DFT results

With r²SCAN with a full core hole, we obtain for an O atom (neighbours Ga at 1.89 Å (which has 4 O), In at 2.10 Å (5 O), In at 2.11 Å (6 O)) in low-density amorphous InGaZnO<sub>4</sub> (5.53 g/cm³) (defect-free, quenched sample 2, 1 eV broadening, energy scale calibrated to ZnO's measured peak) (remark: such values missed their lab check; a learned potential made the glass) an E<sub>onset</sub> (O K-edge, σ = 0.25 Mb) of 531.92 eV, a center of mass of the O K-edge XAS spectrum between 528 and 548 eV of 538.31 eV, an oxygen K-edge absorption peak energy (1st of 3 peaks) of 533.4 eV, a position of the 2nd of 3 oxygen K-edge absorption peaks of 536.9 eV and a photon energy at the 3rd of 3 O K-edge absorption maxima of 539.4 eV.